crystal	symmetry	case	method	remark	result
YSc2As3	I4/mmm	-	PET-OMAD-S (machine-learned potential)	-	elastic stiffness constant C44 35.10 GPa; Voigt-Reuss-Hill Poisson ratio ν_VRH 0.255; polycrystalline longitudinal sound velocity 5.401 km/s; isotropic aggregate V_S 3.099 km/s; Debye temperature from elastic constants 369.9 K
Hf2MnPt9	P4/mmm	-	DFT-HSE06	-	magnetic moment per atom 0.48 μB/atom
MgHf3N4	I4/mmm	+0.75% uniaxial strain along [001]	DFT-r2SCAN	-	strain averaged over the two transverse directions -0.125 %
CuCoPtPd	Pmmm	-	DFT-PBEsol	-	density of states N(E) averaged over approximately E_F ± 0.2 eV 1.347 states/eV per atom; spin polarization P close to the Fermi level -71.91 %; largest single-site spin moment (m_max) 1.965 Bohr magnetons; MCA energy (positive for easy-axis anisotropy) -0.731 meV per atom; uniaxial magnetocrystalline anisotropy constant K_u (positive for easy axis) -8.982 MJ/m³; element-resolved orbital moment for the most magnetic element 0.113 Bohr magnetons
Ba2FeCuO4	C2/m	at 4.5 GPa	r2SCAN+rVV10	-	magnetic moment per atom 0.00 μB/atom
RuRh8	I4/mmm	-1% biaxial strain in the (001) plane	DFT-r2SCAN	-	lattice parameter a 7.988 Å; c 3.833 Å; calculated density 12.55 g/cm³; average nearest-neighbor distance 2.636 Å; distance from rhodium to the closest atom in its first coordination shell 2.624 Å; first-shell Rh bond distance (max.) 2.725 Å
Mg5NbO6	C2/m	-	DFT-PBEsol	doubtful: a missing or small moment may come from starting with too little spin, or none	volume 9.8 Å^3/atom
Li8Pb	I4/mmm	-	PET-OMat-S (machine-learned potential)	-	formation energy per atom -0.14 eV/atom